DFT results

Formula; Symmetry; Theory; Remark; Energy of mixing from Bi4Se2S and Bi4Te2S in the R-3m structure [meV/atom]
Bi8TeSe3S2; Pm; rev-vdW-DF2; -; 1.961
Bi4TeSeS; P21/m; GFN1-xTB (tight binding); doubtful: it relaxed to a cell whose proportions differ from the given one's by over 8%; 3.242